First-principles data

Formula	System	Theory	Remark	Result
monoclinic Ga2O3	complex of magnesium substituting for gallium and carbon substituting for oxygen, charge 0, spin 1/2, on the O site with 3 Ga at a mean 1.91 Å and the Ga site with 6 O at a mean 2.00 Å, about C1 symmetry, nucleus: O with 3 Ga at 1.84 to 1.91 Å, 2.94 Å from the atom with the most spin	hybrid DFT (HSE06)	-	isotropic ¹⁷O HFCC -20.9 MHz; ¹⁷O anisotropic hfi parameter (A∥ − a)/2 -4.27 MHz; ¹⁷O quadrupolar coupling constant CQ 6.51 MHz; electric field gradient asymmetry parameter 0.16; net spin within the atom's Voronoi cell 0.026 electrons; s-projected spin magnetization within the atom's PAW sphere 0.002 electrons
bixbyite In2O3	complex of an oxygen interstitial and titanium substituting for indium, charge +2, spin 1/2, on the In site with 6 O at a mean 2.19 Å, about C1 symmetry, nucleus: O with 1 O at 1.31 Å, 1 Ti at 2.13 Å and 1 In at 2.27 Å, part of the defect and with the most spin	PBEsol on HSE06 geometries	the sign means little, as η is near 1	¹⁷O quadrupolar coupling constant CQ -12.9 MHz